When Ni$_2$ZnGa [Fm$\bar{3}$m, cubic] is calculated with r2SCAN, the density is 8.93 g/cm³, the energy above competing phases is 4 meV/atom, the cohesive energy is 3.72 eV/atom and the states at Fermi level is 0.51 per eV per atom.
When cubic lanthanum aluminate is calculated with r2SCAN, the shear modulus is 144 GPa and the Young's modulus is 352 GPa.
We ran r2SCAN on Be$_2$SiC$_2$ [P$\bar{4}$m2, tetragonal] and found that its volume is 8 Å³/atom.
When CuNiVO4 [Cmcm] is calculated with r2SCAN+rVV10, the shear modulus is 56 GPa and the Young's modulus is 150 GPa.
We ran r2SCAN on a dilute Sb solute in B20 CoSi [P213] and found that its heat of solution of Sb on Si's site is 2.02 eV, its heat of solution of Sb on Si's site at saturation is 2.21 eV, its change of volume by one atom of Sb on Si's site is 9.7 Å³ and its binding energy of Sb on Si's site with a vacancy is 0.51 eV.
When Ti20PtCu16P24Te8 [P-3m1] is calculated with r2SCAN, the net moment is 0.0 μB/atom.
We ran r2SCAN on PaCo4In [F-43m] and found that its net moment is 0.7 μB/atom.
We ran r2SCAN+rVV10 on NaNdS$_2$ [R$\bar{3}$m, rhombohedral] and found that its energy of formation is -2.1 eV/atom.
When the (0001) surface of SrTa2As2O9 [R-3m] is calculated with r2SCAN, the surface energy is 0.0 J/m2.
When TiAl$_2$Ge(101) [Cmcm, orthorhombic] is calculated with r2SCAN, the surface energy is 0.9 J/m2.
When Cs$_2$MgS$_3$ [P$\bar{1}$, triclinic] is calculated with r2SCAN+rVV10, the net moment is 0.0 μB/atom.
When CuZn10GaS12 [P3] is calculated with r2SCANh, the calculated band gap is 2.8 eV.